{"formula": "MoRb2Br2F4", "sg": "I4/mmm", "xc": "r2SCAN+U+rVV10", "calculated energy gap [eV]": 2.24}
{"formula": "VSnO2", "sg": "C2/m", "xc": "HSE06 hybrid DFT", "calculated energy gap [eV]": 0.00}
{"formula": "Th2S3", "sg": "Pnma", "xc": "r2SCAN meta-GGA", "calculated energy gap [eV]": 0.00}
{"formula": "PaBiNaS4", "sg": "Imma", "xc": "HSE06 hybrid DFT", "calculated energy gap [eV]": 2.18}